Simulation summary

r²SCAN run on ordered In0.5Ga0.5Se, two-dimensional structure finished: calculated band gap = 1.93 eV